First-principles data

| formula | space group | method | remark | ZrO2–ZrS2 mixing energy (Pnma endmembers as reference) [meV per atom] |
|---|---|---|---|---|
| orthorhombic Zr2SO3 | Pmn2_1 | SevenNet-l3i5 (machine-learned potential) | doubtful: the cell and its end members may not have kept one structure | 140.7 |